DFT results

## VW2CN2 (space group C2), at 10 GPa
HSE06 hybrid DFT results
volume: 9 Å³ per atom

## intermetallic Sc2MnOs2Sn (space group P-3m1)
AM05 results
net moment: 0.5 μB per atom

## MgCd2HgS2Se2 (space group Pm)
mBEEF results
energy of formation: -0.8 eV per atom

## BeSe (beryllium selenide) (space group P-3m1)
rev-vdW-DF2 results
lowest optical phonon at the zone centre (negative if imaginary): 88.52 cm⁻¹
mean lattice thermal conductivity at 300 K: 35.17 W/(m K)
lattice thermal conductivity across the c axis at 300 K: 51.51 W/(m K)
lattice thermal conductivity along the c axis at 300 K: 2.494 W/(m K)
mean lattice thermal conductivity at 300 K with a single isotope of each element: 40.44 W/(m K)

## intermetallic HfAuCu4 (space group F-43m), at 2 GPa
HSE06 hybrid DFT results
lowest optical phonon at the zone centre (negative if imaginary): 100.9 cm⁻¹

## WAlSe4 (tungsten aluminum selenide) (space group C2/m)
GAM results
volume: 23 Å³ per atom

## ScGaAl2N4 (scandium gallium aluminum nitride) (space group Pm), -1.5% biaxial strain in the (100) plane
DFT (PBEsol) results
volume: 11 Å³ per atom

## intermetallic Ti3RuAg4 (space group P4/mmm)
DFT (PBEsol) results
lowest optical phonon at the zone centre (negative if imaginary): 67.02 cm⁻¹

## Ti3AgN2 (titanium silver nitride) (space group P6_3/mmc)
r2SCAN meta-GGA results
resistivity from phonons at 300 K (in the basal plane): 55.72 μΩ cm
resistivity from phonons at 300 K (along c): 37.47 μΩ cm
electron-phonon coupling constant λ: 0.658
electrons' mean free path at 300 K: 3.089 nm

## Rb3AuBr2 (space group I4/mmm)
AM05 results
energy of formation: -1.2 eV per atom

## CaAsPN4 (space group Cc)
DFT (PBEsol) results
mean electron mass: 0.62 electron masses

## DyAlO3 (dysprosium aluminum oxide) (space group R-3c)
DFT (PBEsol) results
net moment: 1.0 μB per atom

## In3AlPAs3 (space group Pmm2)
HSE06 hybrid DFT results
lowest optical phonon at the zone centre (negative if imaginary): 51.45 cm⁻¹

## CsNaPH (space group P3m1)
DFT (PBEsol) results
static permittivity: 11

## AgCuBr6 (space group R-3)
PBEsol+SOC results
density of states within about 0.2 eV of the Fermi level: 1.087 states/eV per atom

## B2 CoGa (space group Pm-3m), +4.5% shear strain between [001] and [110]
SevenNet-l3i5 (machine-learned potential) results
energy relative to the unstrained cell: 6.299 meV/atom
shear stress: 3.804 GPa